DFT results

Calculations on MgScRhPt (F-43m) with HSE06 hybrid DFT yield an average DOS within approximately ±0.4 eV of the Fermi level of 0.418 states/eV per atom.
Calculations on Mn2Ru5RhGa4 (Cm) (+3% isotropic strain within the (010) plane) with r2SCAN meta-GGA (remark: not the ground state) yield an average DOS within approximately ±0.4 eV of the Fermi level of 0.629 states/eV per atom, a degree of spin polarisation around EF of 35.69 %, a largest atomic spin magnetic moment of 3.580 μB, a strain energy Es of 25.03 meV per atom and an average in-plane stress (tensile positive) of 9.518 GPa.
Calculations on VCoGe (Pnma) (-2.4% isotropic strain within the (001) plane) with HSE06 hybrid DFT (remark: doubtful: the average over energy may be far from the value at the Fermi level itself, and can even change the other way) yield an average DOS within approximately ±0.4 eV of the Fermi level of 0.318 states/eV per atom.
With r2SCAN meta-GGA, we obtain for Y3MoO6 (R-3) (remark: doubtful: a missing or small moment may come from starting with too little spin, or none) an average DOS within approximately ±0.4 eV of the Fermi level of 0.569 states/eV per atom.